Calculated properties

* a-Al2O3/SnO(001), regular Sn-Al bond with added H (charge +1; 0.3 Å into the SnO from the interface; nearest its centre are Al at 1.3 Å, O at 1.7 Å and H at 1.8 Å) in a stack: PBEsol on HSE06+D3(BJ) geometries (remark: atoms' shifts narrowly missed their lab check; one small model of the interface; the passivant doesn't stay bonded at the defect; the named bond stays whole, and another breaks) initial-state O 1s binding-energy shift caused by the defect (one atom 3.7 Å from the defect's centre) 0.09 eV, initial-state O 1s binding-energy shift caused by the defect (one atom 3.8 Å from the defect's centre) 0.28 eV, initial-state Al 2p binding-energy shift caused by the defect (one atom 3.9 Å from the defect's centre) 0.36 eV, initial-state Al 2p binding-energy shift caused by the defect (one atom 4.1 Å from the defect's centre) 0.62 eV, initial-state O 1s binding-energy shift caused by the defect (one atom 4.2 Å from the defect's centre) 0.19 eV, initial-state Sn 3d binding-energy shift caused by the defect (one atom 4.3 Å from the defect's centre) 0.09 eV
* the reaction Ni(tmeda)Cl* → NiCl* + tmeda* on Ni(111), tmeda: tetramethylethylenediamine: r2SCAN+rVV10//rev-vdW-DF2 (remark: the same calculation in rev-vdW-DF2 missed its lab check; only an estimate, as no saddle converged) activation barrier from the adsorbed reactant 1.31 eV
* α-quartz SiO2 in P3_221, No. 154, pair made of substitutional Zr on the Si site and a Si monovacancy, μ_tot(q = -1) = 1 μB, μ_tot(q = -2) = 0 μB: hybrid DFT (HSE06) (remark: the same atoms are lower as another defect; it has rearranged away from the named sites) transition level above valence band (-1/-2) 4.36 eV, transition level below conduction band (-1/-2) 3.46 eV
* bare Co(0001) slab, surface Co atom (bonded to 9 Co, and to Cl and Mo of the adsorbate; 0.1 Å above the adsorbate-free surface's top heavy atom; one of 2 alike) beside intact adsorbed MoOCl4, 1.19 nm⁻² coverage: RPBE ΔSCF on r2SCAN+rVV10 geometries (remark: its lab check passed, but had no case like this; at best metastable, as a reacted form is lower; about the mean of a spin-split line) core-level Co 2p3/2 binding-energy shift (relative to the substrate's own line) -0.24 eV
* unsupported (110) slab of rutile SnO2 (space group P42/mnm) containing 6 cation layers, p(2×1), clean surfaces, 1 Ge on Sn sites per 43 Å², dopants in the top cation layer: PBEsol on r2SCAN+rVV10 geometries (remark: not checked against measurements) solution energy (taking up rutile GeO2 and giving off rutile SnO2) 0.325 eV per Ge, change on doping in the vacuum-level step (face near the dopants minus far face) 0.21 eV
* a-InZnO (In:Zn = 5:1), O atom (neighbours Zn at 1.97 Å (which has 4 O), In at 2.23 Å (5 O), In at 2.27 Å (5 O), In at 2.33 Å (6 O); 2.8 Å from the defect) at interstitial H (charge -1; as H on metal; nearest metals In at 1.7 Å, In at 1.8 Å, In at 2.7 Å, Zn at 3.4 Å and Zn at 3.6 Å): LAK ΔSCF on r2SCAN geometries (remark: not checked against measurements; a learned potential made the glass; usually not the lowest form at this charge; without the cell's charged background, about 0.2 eV higher per unit of positive charge) core-level O 1s binding-energy shift (relative to its element's mean in the defect-free film) -0.43 eV
* reaction Ni(tmeda)Cl2* → Ni(CH3N(CH3)CH2CHN(CH3)CH3)Cl2* + H* on Al/Ni-terminated NiAl(110) precovered with 5.5 C2H5 per nm², 1.64 nm² cell, tmeda: tetramethylethylenediamine: rev-vdW-DF2 (remark: this method missed its lab check on clean surfaces' barriers; the layer has a lower arrangement that the search missed; the layer rearranges into a higher form than its reference, and a lower one may exist; the search may have missed a lower arrangement of the layer; the barrier may be too low, as DFT didn't follow the whole path; only an estimate, as no saddle converged) activation barrier from the adsorbed reactant 2.58 eV, energy of the transition state relative to the gas-phase reactant 1.60 eV, energy of the transition state less that on the clean surface, both relative to the gas 1.05 eV
* monoclinic HfO2, pair made of substitutional In on the Hf site and substitutional Nb on the Hf site, charge +1, spin 1/2, about C1 symmetry, nucleus: O with 3 Hf at 2.04 to 2.19 Å, 2.71 Å from the atom with the most spin: DD-PBE0 on HSE06 geometries (remark: the sign means little, as η is near 1) quadrupole coupling eQVzz/h of ¹⁷O -1.55 MHz
* Se_P-doped InAlP2 (P-4m2) at 6.25% site fraction, 1.4×10²¹ Se/cm³, ordered-alloy model without spin-orbit coupling, periodic arrangement of neutral dopant atoms, undoped bulk r2SCAN cell dimensions: HSE06 on r2SCAN geometries (remark: not checked against measurements; the sampled k-points may miss some valleys) Fermi level above the conduction band edge (undoped host with as many electrons in jellium) 0.437 eV
* bare GaAs(110), surface Ga atom (bonded to 3 As, and to O of the adsorbate; 0.4 Å below the adsorbate-free surface's top heavy atom; one of 3 alike) beside reacted N2O (split into N2 (with no bond to the surface) and O (on Ga)), coverage 0.74 per nm²: r2SCAN ΔSCF on r2SCAN+rVV10 geometries (remark: its lab check passed, but had no case like this; its calibration, in a metal, may not carry over; other products may be lower) core-level Ga 2p3/2 binding energy (from the vacuum level of the adsorbate-free surface, calibrated to one measured line) 1121.84 eV
* complexation reaction [VO(OH)3] + C4H6O6 → [VO(C4H4O6)(OH)(H2O)2] in water, ligand, in any protonation state: L-tartrate: DLPNO-CCSD(T)/CBS//B3LYP-D4 plus ωB97M-V/SMD solvation with no outer waters (remark: not checked against measurements, and ωB97M-V/SMD's mean absolute error on binding constants is 9.3 log units; a large T1 diagnostic) log10 of the equilibrium constant at 25 °C 0.4
* baddeleyite (ZrO2), substitutional Ga on the Zr site, charge 0, spin 1/2, about C1 symmetry, nucleus: O with 1 Ga at 2.16 Å and 2 Zr at 2.28 to 2.29 Å, with the most spin: PBEsol on HSE06 geometries (remark: a lower, rearranged state exists) isotropic ¹⁷O hyperfine coupling a -23.6 MHz, axial ¹⁷O hyperfine coupling b (A∥ = a + 2b) -89.6 MHz, quadrupole coupling eQVzz/h of ¹⁷O -8.84 MHz, net spin on the atom (in its Voronoi cell) 0.624 electrons
* Mn at the Σ3 (112)[1-10] symmetric tilt grain boundary in fcc Rh, substituting for Rh, 1.41 solute atoms per nm²: LDA + Landauer transport (remark: the same calculation in r2SCAN missed its lab check on pure metals' clean boundaries; the solute hardly binds there; the solute's site lies off the boundary plane; what a magnetic solute adds depends strongly on the functional; may not be converged) specific resistance added to the clean boundary's 0.036 fΩ m², specific resistance 0.421 fΩ m², mean electron reflection probability 49.1 %, Landauer conductance per area 1.169 ×10¹⁵ S/m²
* an O vacancy near the interface of SiO2 on Si(001) (model 3), 4.2 Å into the amorphous SiO2 from interface 1, at a site bonded to 2 Si: DFT (r2SCAN) (remark: one site in one model; one charge is only metastable; the same calculation in HSE06 missed its lab check) transition level above valence band of Si (+2/+1) -0.95 eV, transition level above valence band of Si (+2/0) -1.97 eV, transition level above valence band of Si (+1/0) -2.99 eV
* t-PbZr0.5Ti0.5O3(001) (space group P4mm) between Ir-terminated IrAl(001) electrodes in short circuit, 16 cation planes thick, ending in (Zr,Ti)O2 below and PbO above, ordered alloy, CsCl-type IrAl strained to fit the film, abrupt single-domain model, polarized away from the top interface, planes counted from the interface that the polarization points away from: r2SCAN+rVV10 (remark: not checked against measurements; the electrode is strained by up to 5.7%) mean cation Bader charge in cation plane 13 1.40 e, mean cation Bader charge in cation plane 14 2.46 e, mean cation Bader charge in cation plane 15 1.40 e, mean cation Bader charge in cation plane 16 2.17 e
* a-InGaO (In:Ga = 1:2), Ga atom (bonded to 5 O; 2.64 Å from the defect) at an O vacancy holding two H (charge +2; as one H on metal and a hydroxyl; the missing O was bonded to 3 Ga; nearest metals Ga at 1.8 Å, Ga at 2.3 Å, Ga at 2.7 Å, Ga at 3.0 Å and Ga at 3.0 Å): LAK on r2SCAN geometries (remark: such values missed their lab check; a learned potential made the glass; the sign means little, as η is near 1) quadrupole coupling C_Q of ⁷¹Ga 8.5 MHz
* Si3Ge (P-4m2) with Tl on 12.5% of the Ge sites (1.5×10²¹ cm⁻³), ordered alloy, periodic array of neutral dopants, at the undoped r2SCAN lattice, no spin-orbit coupling: TASK on r2SCAN geometries (remark: not checked against measurements) Fermi level below the valence band edge 0.442 eV, Fermi level below the conduction band edge 0.879 eV
* a-GaZnO (Ga:Zn = 1:5), O atom (bonded to 1 Ga and 3 Zn; 2.51 Å from the defect) at interstitial H (charge -1; as H on metal; nearest metals Zn at 1.6 Å, Zn at 1.8 Å, Zn at 3.0 Å, Zn at 3.0 Å and Zn at 3.2 Å): LAK on r2SCAN geometries (remark: such values missed their lab check; a learned potential made the glass; usually not the lowest form at this charge; the sign means little, as η is near 1) quadrupole coupling C_Q of ¹⁷O -1.82 MHz
* gas-phase dissociation ScH(NEtMe)2 → ScH(NEtMe) + NEtMe: ωB97M-V//ωB97X-D3(BJ) (remark: not checked against measurements) bond dissociation energy at 0 K 3.76 eV
* a-InGaO (In:Ga = 2:1), O atom (neighbours Ga at 2.04 Å (which has 6 O), In at 2.12 Å (5 O), In at 2.19 Å (6 O), In at 2.26 Å (7 O)), sample 2, generated by quenching, no defect introduced, smeared by 1 eV, energy axis anchored to the peak position measured for ZnO: r2SCAN with a full core hole (remark: such values missed their lab check; a learned potential made the glass) onset of the O K-edge absorption (where the cross-section reaches 0.25 Mb) 532.12 eV, centroid of the O K-edge absorption (over 528 to 548 eV) 538.10 eV, peak energy of the O K-edge absorption (1st of 3 peaks) 534.4 eV, peak energy of the O K-edge absorption (2nd of 3 peaks) 538.8 eV, peak energy of the O K-edge absorption (3rd of 3 peaks) 540.7 eV
* amorphous In-Ga oxide (In:Ga = 1:5), O atom (bonded to 1 In and 2 Ga at 1.85 to 2.48 Å), defect-free, quenched sample 6: LAK on r2SCAN geometries (remark: such values missed their lab check; a learned potential made the glass) quadrupole coupling C_Q of ¹⁷O 4.36 MHz
* an O vacancy near the interface of HfO2 on GaAs(110), 0.8 Å into the amorphous HfO2 from interface 1, the upper (110) face of GaAs against HfO2, at a site bonded to 1 Ga + 2 Hf: hybrid DFT (HSE06) (remark: one site in one model; shallow levels aren't counted) stable charge with the Fermi level at the VBM of GaAs 0.00 e, stable charge with the Fermi level at the CBM of GaAs -2 e
* bare Cu(111) slab, C atom (bonded to H, 2 C and Sc, and to Cu of the surface) of intact adsorbed ScCp3, 1.14 nm⁻² coverage: r2SCAN on r2SCAN+rVV10 geometries (remark: partly dissociated, with a bond stretched by over 18%) Bader charge of C (ground state) -0.24 e, Bader charge of C (with the core hole, counting its charge) -1.26 e, adsorbate's gain of Bader electrons with the core hole (which overstates the charge transfer) 0.73
* amorphous phase of In-Ga-Zn-O with 3:1:2 cation stoichiometry, Zn atom (bonded to 4 O; 2.73 Å from the defect) at an O vacancy with one H 2.8 Å away (charge -1; as H on metal; the missing O was bonded to 1 In, 1 Ga and 2 Zn; the metals nearest to the vacant site are Ga at 1.5 Å, In at 1.8 Å, Zn at 2.7 Å, Zn at 2.9 Å and Zn at 3.0 Å): HSE06 on r2SCAN geometries (remark: such values missed their lab check; a learned potential made the glass; it may ionize in a larger cell; metals trap two of the electrons, and in HSE06 such forms are almost never as stable as charge +1) quadrupole coupling C_Q of ⁶⁷Zn 46.5 MHz
* bare θ-TaN(0001), ending in Ta, surface Ta atom (bonded to 3 N, and to Cl of the adsorbate; level with the adsorbate-free surface's top heavy atom; one of 2 alike) beside reacted SiMe3Cl (split into C2H6Si (on Ta), CH3 (on Ta) and Cl (on Ta)), 1.12 nm⁻² coverage: RPBE ΔSCF on r2SCAN+rVV10 geometries (remark: its lab check passed, but had no case like this; the surface is metastable, as it has a lower form; its calibration, in a metal, may not carry over; other products may be lower) core-level Ta 4f7/2 binding energy (from the Fermi level, calibrated to one measured line) 22.68 eV
* bare molybdenum (110) substrate, band of the antisymmetric deformation of CH3 bonded to N (the lower in wavenumber of 2 such; 2 modes per cell) at the reacting site before the step NMe2* + H* → HNMe2 (earlier: HNMe2 dissociates at a bond to H), supercell cross-section 1.1 nm²: DFT (PBEsol) (remark: such values missed their lab check in r2SCAN+rVV10) harmonic wavenumber (intensity-weighted mean) 1301 cm-1
* SiH4 adsorbed on Si/Ti-terminated C54-TiSi2(131) (axes a < b < c): optB88-vdW//rev-vdW-DF2 (remark: the same calculation in rev-vdW-DF2 missed its lab check on binding energies; some starts fell apart, so it may be short-lived) harmonic free energy of adsorption at 10 Pa (200 °C) 0.12 eV, harmonic free energy of adsorption at 10 Pa (300 °C) 0.36 eV, harmonic free energy of adsorption at 10 Pa (400 °C) 0.59 eV
* La2O3(0001) (hexagonal, hydroxylated, 10.0 OH/nm²), band of the O-H stretch of weakly hydrogen-bonded OH bonded to Hf and two La (one mode per cell) at the reacting site before the step O-H* + O-HfCl3* → (O)2HfCl2* + HCl (earlier: HfCl4 binds at O-H and loses Cl as HCl), supercell cross-section 1.2 nm²: r2SCAN+rVV10 (remark: such values missed their lab check in r2SCAN+rVV10; one of several forms of this termination) harmonic wavenumber 3696 cm-1, harmonic wavenumber with D in place of H 2689 cm-1
* amorphous Ta2O5, one Kr atom, at one cell's bottleneck, in a ring of 6 Ta and 6 O atoms, centred 1.66 Å from the nearest atom of the undisturbed glass, closest contact Kr to O 2.50 Å: PBE0-D3(BJ) on r2SCAN+rVV10 geometries (remark: not checked against measurements; a learned potential made the glass; bonds of the glass change; one of the path's saddles is unconfirmed, so the barrier may be too low) barrier to permeation (highest point of the easiest path through the glass, relative to the free gas) 4.45 eV, barrier to diffusion (highest point of the easiest path through the glass, relative to the lowest site) 3.34 eV
* amorphous Hf2Si2O5N2 with one added Rh atom, charge q = +1, EF − E_VBM = Eg/2, mean of the per-cell minimum-energy sites: DFT (r2SCAN) (remark: not checked against measurements; a learned potential made the glass) solution energy (against bulk Rh) 2.05 eV, solution energy (against a free Rh atom) -3.36 eV
* Mg-doped GaP (F-43m, 6.25% of Ga sites substituted, 1.5×10²¹ cm⁻³), regularly spaced neutral dopants, constrained to the pristine r2SCAN cell, no SO coupling: LAK on r2SCAN geometries (remark: the same calculation in HSE06 missed its lab check) optical effective mass of the holes 0.562 m_e, unscreened plasma energy 1.95 eV
* amorphous phase of In-Ga-Zn-O with 5:1:6 cation stoichiometry, Zn atom (bonded to 4 O; 2.97 Å from the defect) at interstitial H (charge +1; as a hydroxyl; nearest metals In at 2.5 Å, In at 2.6 Å, In at 2.7 Å, Ga at 2.7 Å and Zn at 3.0 Å): LAK on r2SCAN geometries (remark: such values missed their lab check; a learned potential made the glass) quadrupole coupling C_Q of ⁶⁷Zn 19.1 MHz